First-principles data

We ran RPBE//rev-vdW-DF2 on AlH3(N(CH3)3)* → AlH3* + N(CH3)3* on Mo(110) precovered with 10.7 O per nm² (surface cell area 1.12 nm²) (remark: the layer has a lower arrangement that the search missed; the layer rearranges into a higher form than its reference, and a lower one may exist; the clean surface was searched harder than the layer; only an estimate, as no saddle converged; further bonds break past the saddle) and found that its ETS(covered) − ETS(clean), both relative to the gas phase is 0.52 eV. We ran DFT-PBEsol on rhenium at the coincidence-lattice interface between the (110) face of Mo and the (0001) face of Ti (one solute atom per 1.05 nm², with Ti strained 1.4% and -0.6% to fit a 15:14 surface-cell match at 0.4° rotation) (remark: the same calculation in r2SCAN missed its lab check; an idealized interface, with no sites tried inside the Ti; the partner has distorted; a lower, rearranged form isn't counted; may depend strongly on the coverage) and found that its Rice-Wang change in work of separation per solute atom, solute on the Mo fracture surface (negative if embrittling) is 1.69 eV.